Crystal & Space group & Method & Result \\
\hline
BaAg2TiO4 & I222 & r2SCAN & field gradient Vzz (Ag) 14.0 ×10²¹ V/m²; field gradient's asymmetry (Ag) 0.84; field gradient Vzz (Ba) -8.46 ×10²¹ V/m²; field gradient's asymmetry (Ba) 0.34; quadrupole coupling size (Ba) 48.3 MHz; highest NQR line (Ba) 24.6 MHz \\
SrAgPdF6 & P-31c & r2SCAN & field gradient Vzz (F) 13.9 ×10²¹ V/m²; field gradient's asymmetry (F) 0.26 \\